Calculated properties

PBEsol on r2SCAN geometries predicts that dissolved Ir in Ta [Im-3m] (remark: the same calculation in r2SCAN missed its lab check on differences between solutes) has an activation energy for vacancy-mediated diffusion at equilibrium, referenced to the most stable site of 5.02 eV.
optB86b-vdW on r2SCAN geometries gives Bi solute in cubic Au [Fm-3m] (remark: the same calculation in r2SCAN missed its lab check on differences between solutes) an activation energy for vacancy-mediated diffusion at equilibrium, referenced to the most stable site of 0.93 eV.
optB86b-vdW on r2SCAN geometries gives Nb solute in hexagonal Re [P63/mmc] (remark: the same calculation in r2SCAN missed its lab check on differences between solutes) an activation energy for vacancy-mediated diffusion at equilibrium, referenced to the most stable site of 4.73 eV.
DFT (r2SCAN) predicts that Be solute in cubic Ir [Fm-3m] (remark: this method missed its lab check on differences between solutes) has an activation energy for vacancy-mediated diffusion at equilibrium, referenced to the most stable site of 3.50 eV.